r2SCAN run on amorphous indium gallium zinc oxide with an atomic ratio of In:Ga:Zn = 1:3:6, O atom (bonded to 1 In, 1 Ga and 1 Zn; 2.32 Å from the defect) at an O vacancy (charge +2; the missing O was bonded to 2 Ga and 1 Zn; nearest metals Ga at 1.8 Å, Zn at 2.0 Å, Ga at 2.7 Å, Zn at 3.0 Å and Zn at 3.5 Å) (remark: not checked against measurements; a learned potential made the glass; includes a lasting rearrangement of the glass; without the cell's charged background, about 0.2 eV higher per unit of positive charge; with the core hole its sign may differ) finished: O 1s BE shift (initial state only) vs. mean O BE of the defect-free film = -0.02 eV, O 1s binding energy shift without final-state effects, relative to the same atom in the absence of the defect = 0.17 eV
r2SCAN run on amorphous In-Ga-Zn oxide (In:Ga:Zn = 2:1:2), O atom (bonded to 1 In, 1 Ga and 2 Zn; 2.87 Å from the defect) at an O vacancy (charge +2; the missing O was bonded to 2 In, 1 Ga and 1 Zn; nearest metals Zn at 1.9 Å, Ga at 2.0 Å, In at 2.4 Å, In at 2.6 Å and Ga at 3.3 Å) (remark: such values missed their lab check; a learned potential made the glass) finished: ¹⁷O quadrupolar coupling constant C_Q = -3.26 MHz, electric field gradient asymmetry parameter = 0.62
r2SCAN on r2SCAN+rVV10 geometries run on protonic defect bonded to O at the (110) 180° domain wall of ferroelectric orthorhombic HfO2 (space group Pca2₁), with the tetragonal pattern reversed and the polar layers in register, charge +1, defect at (0.25, 0.75, 0.25) of the non-polar parent's cell, 3-fold O site, one defect per 73 Å² of wall, wall moving with oxygen crossing the cation plane (remark: not checked against measurements; depends on the cell's width; a lower path may be missing; uncorrected for its images' field, which can attract the wall) finished: migration barrier for the domain-wall step through the defect, easier direction = 0.226 eV, E_b (wall step through the defect, harder direction) = 0.334 eV, largest overall uphill energy for the domain wall to get past the defect, easier of the two directions = 0.438 eV, overall migration barrier of the domain wall past the defect in the harder direction = 0.439 eV
r2SCAN ΔSCF run on monoclinic ZrO2 [P2_1/c], complex of C at the O position and Ge at the Zr position (C_O–Ge_Zr), charge -2, on the O site with 4 Zr at 2.15 to 2.27 Å, atom: Zr with 6 O at 2.07 to 2.29 Å and 1 C at 2.26 Å, 2.3 Å from the defect (remark: such values missed their lab check, which had only other elements) finished: ΔBE(Zr 3d) vs. defect-free bulk = -1.30 eV, initial-state term of ΔE_B(Zr 3d) (defective minus perfect crystal) = -1.00 eV, ΔE_B(Zr 3d) due to final-state effects (vs. the pristine host) = -0.30 eV